Calculated properties

With DFT-PBE, we obtain for MnP-type chromium phosphide (+1.5% biaxial strain parallel to (001), zero out-of-plane strain) a density of states within about 0.2 eV of the Fermi level of 0.844 states/eV per atom.
With DFT-PBE, we obtain for CrCoF2Cl2 (Cmmm) a density of states within about 0.2 eV of the Fermi level of 0.688 states/eV per atom and a spin polarisation near the Fermi level of 100 %.
Calculations on Zr3Fe4Sb2 (P-62m, No. 189) with LAK yield a density of states within about 0.2 eV of the Fermi level of 0.739 states/eV per atom.
With PW91, we obtain for NbN (niobium nitride) (P63mc, No. 186) a density of states within about 0.2 eV of the Fermi level of 0.307 states/eV per atom and a mean Fermi velocity of 3.148 10⁵ m/s.